1. adsorbed PH$_{3}$ on Al-terminated θ-CuAl$_{2}$(001): rev-vdW-DF2 d(P_ads–Al_surf), shortest 2.54 Å, longest P-H bond length in the adsorbate 1.43 Å
2. PH2 adsorbed on Al-terminated RuAl(100): rev-vdW-DF2 d(P_ads–Al_surf), shortest 2.47 Å, P–H bond length in the adsorbate 1.43 Å
3. P2 adsorbed on Al/Ir-terminated IrAl(110): rev-vdW-DF2 (remark: an adsorbate's atoms are at most weakly bonded to each other) d(P_ads–Al_surf), shortest 2.38 Å, d(P_ads–Ir_surf), shortest 2.42 Å, P–P bond length in the adsorbate 2.72 Å
4. P2/Al$_{3}$Ta(110) (Al-terminated): rev-vdW-DF2 d(P_ads–Al_surf), shortest 2.33 Å, d(P_ads–Ta_surf), shortest 2.87 Å, P–P bond length in the adsorbate 2.23 Å